Computed values

ErCd3 (Cmcm) was studied in r²SCAN, where its states at the Fermi level per eV per atom of its element (Er 5d) equals 0.95 and its states at the Fermi level per eV per atom of its element (Cd 4d) equals 0.009.

FeCo$_{2}$Ga$_{4}$ (I4/mmm) was studied in r²SCAN, where its states at the Fermi level per eV per atom of its element (Fe 3d) equals 0.33, its states at the Fermi level per eV per atom of its element (Co 3d) equals 0.59, its states at the Fermi level per eV per atom of its element (Ga 4s) equals 0.010 and its states at the Fermi level per eV per atom of its element (Ga 4p) equals 0.10.

Within r²SCAN, V$_{2}$Ni$_{3}$Si (R$\bar{3}$m) is found to have a states at the Fermi level per eV per atom of its element (V 3d) of 1.40, a states at the Fermi level per eV per atom of its element (Ni 3d) of 0.71 and a states at the Fermi level per eV per atom of its element (Si 3p) of 0.19.

Within r²SCAN, ZrRhCu (Cmcm) is found to have a states at the Fermi level per eV per atom of its element (Zr 4d) of 1.04, a states at the Fermi level per eV per atom of its element (Rh 4d) of 0.26 and a states at the Fermi level per eV per atom of its element (Cu 3d) of 0.16.